Simulation summary

HSE06 hybrid DFT run on V_As+H defect near the interface of a pseudomorphic In0.5Ga0.5As film on InP(001), 0.8 Å into the In0.5Ga0.5As from interface 1 (remark: one site in one model) finished: M_tot (spin) for charge state -2 = 0.00 μB, shortest bond length of the H atom, to Ga, charge state -2 = 1.582 Å, IAO charge on the hydrogen atom (q = -2) = -0.11 e
HSE06 hybrid DFT run on C_O + H near the interface of amorphous HfO2 on amorphous In3GaZn2O8, 6.4 Å into the amorphous In3GaZn2O8 from interface 2 (remark: one site in one model; the passivant doesn't stay bonded at the defect) finished: M_tot (spin) for charge state +7 = 0.00 μB
HSE06 hybrid DFT run on interstitial H in the Al2O3/Si(001) interface region, 0.1 Å into the Si from interface 1, the upper (001) face of Si against Al2O3, bonded to 1 O at charge +1, bonded to 1 Si at charge -1 (remark: one site in one model) finished: M_tot (spin) for charge state 0 = 1 μB, shortest bond length of the H atom, to Si, charge state 0 = 1.474 Å, IAO charge on the hydrogen atom (q = 0) = -0.12 e, highest Hirshfeld atomic spin density, on Si, q = 0 = 0.46 μB
HSE06 hybrid DFT run on O interstitial near the amorphous ZrO2/amorphous Al2O3 interface, 4.4 Å into the amorphous ZrO2 from interface 2, bonded to 2 O + 1 Zr at charge +2, bonded to 3 Zr at charge -2 (remark: one site in one model) finished: M_tot (spin) for charge state -1 = 1 μB, shortest bond length of the O atom, to Zr, charge state -1 = 2.132 Å, IAO charge on the oxygen atom (q = -1) = -0.54 e, highest Hirshfeld atomic spin density, on O, q = -1 = 0.66 μB
HSE06 hybrid DFT run on defect complex of an O vacancy and 2 N substituted for 2 adjoining O in the vicinity of the a-SiO2–a-InGaZnO4 interface (structural model 2), 6.6 Å into the amorphous InGaZnO4 from interface 1 (remark: one site in one model; involves a charge at which two N have bonded as N2 or its anion) finished: M_tot (spin) for charge state +6 = 0.00 μB
HSE06 hybrid DFT run on interstitial O near the interface of amorphous Al2O3 on amorphous InGaZnO4, 0.5 Å into the amorphous InGaZnO4 from interface 2, bonded to 1 O + 1 Zn at charge +2, bonded to 1 Al + 2 In + 1 Zn at charge -2 (remark: one site in one model) finished: M_tot (spin) for charge state +1 = 1 μB, nearest-neighbour distance of the O atom (O–O), q = +1 = 1.298 Å, IAO charge on the oxygen atom (q = +1) = -0.29 e, highest Hirshfeld atomic spin density, on O, q = +1 = 0.47 μB
HSE06 hybrid DFT run on interface between Si4O5N2 and Si(001), Si dangling bond (backed by three Si, a centre of the Pb family) with added Br near the interface, 0.9 Å into the Si from interface 1 (remark: one site in one model) finished: M_tot (spin) for charge state 0 = 0.00 μB, shortest bond length of the Br atom, to Si, charge state 0 = 2.260 Å, IAO charge on the bromine atom (q = 0) = -0.13 e
HSE06 hybrid DFT run on C_O + H near the interface of amorphous Al2O3 on amorphous InGa3Zn2O8, 1.8 Å into the amorphous InGa3Zn2O8 from interface 1 (remark: one site in one model) finished: M_tot (spin) for charge state 0 = 1 μB, highest Hirshfeld atomic spin density, on C, q = 0 = 0.58 μB
HSE06 hybrid DFT run on interstitial C near the interface of nitrided SiO2 on the polar faces of 4H-SiC, 2.2 Å into the amorphous SiO2 from interface 2, the C face, (000-1), of 4H-SiC against nitrided SiO2, bonded to 1 O + 1 Si at charge +2, bonded to 1 O + 2 Si at charge -2 (remark: one site in one model; its rebonding leaves an atom further out short of a bond; the defect moves or rebonds away from this site) finished: M_tot (spin) for charge state -1 = 1 μB, shortest bond length of the C atom, to O, charge state -1 = 1.363 Å, IAO charge on the carbon atom (q = -1) = -0.45 e, highest Hirshfeld atomic spin density, on C, q = -1 = 0.53 μB
HSE06 hybrid DFT run on Sn on Si's site near the interface of SiO2 on Si0.75Ge0.25(001) strained to Si, 1.1 Å into the amorphous SiO2 from interface 1, at a site bonded to 4 O (remark: one site in one model) finished: M_tot (spin) for charge state -1 = 1 μB, shortest bond length of the Sn atom, to O, charge state -1 = 1.973 Å, IAO charge on the tin atom (q = -1) = 1.40 e, highest Hirshfeld atomic spin density, on Sn, q = -1 = 0.51 μB
HSE06 hybrid DFT run on V_N near the Si2N2O/Si(001) interface, 3.3 Å into the amorphous Si2N2O from interface 1, at a site bonded to 3 Si (remark: one site in one model) finished: M_tot (spin) for charge state 0 = 1 μB, shortest Si-Si distance across the vacancy in charge state 0 = 2.50 Å, highest Hirshfeld atomic spin density, on Si, q = 0 = 0.51 μB
HSE06 hybrid DFT run on V_O near the Al2O3/GaAs(001) interface (As-terminated GaAs), 4.7 Å into the amorphous Al2O3 from interface 1, the upper As-terminated (001) face of GaAs against Al2O3, at a site bonded to 2 Al (remark: one site in one model) finished: M_tot (spin) for charge state 0 = 0.00 μB, shortest Al-Al distance across the vacancy in charge state 0 = 2.69 Å
HSE06 hybrid DFT run on a Si dangling bond (backed by three N) with added Br near the interface of Si3N4 on the polar faces of GaN, 1.0 Å into the amorphous Si3N4 from interface 2, the N face, (000-1), of GaN against Si3N4 (remark: one site in one model; the defect moves or rebonds away from this site) finished: M_tot (spin) for charge state +1 = 1 μB, shortest bond length of the Br atom, to Si, charge state +1 = 2.250 Å, IAO charge on the bromine atom (q = +1) = -0.09 e, highest Hirshfeld atomic spin density, on N, q = +1 = 0.66 μB
rev-vdW-DF2 on r2SCAN+rVV10 geometries run on one P atom interacting with a free-standing 1H-WS2 monolayer containing one V_S on its top face, where it lands from below finished: total magnetization = 1 μB
HSE06 hybrid DFT run on a Ga vacancy near the interface of HfO2 on GaAs(110), 1.1 Å into the GaAs from interface 2, the lower (110) face of GaAs against HfO2, at a site bonded to 3 As + 1 O (remark: one site in one model) finished: M_tot (spin) for charge state -2 = 1 μB, shortest O–As separation across the vacancy, charge state -2 = 3.46 Å, highest Hirshfeld atomic spin density, on As, q = -2 = 0.50 μB
r2SCAN+rVV10 run on one F atom on suspended graphene with a hexagonal hexavacancy whose 6 edge carbons are substituted with O, at the transition state for passing through (remark: an electronic state is unsure; the spin state depends on the k-mesh) finished: total magnetization = 0.19 μB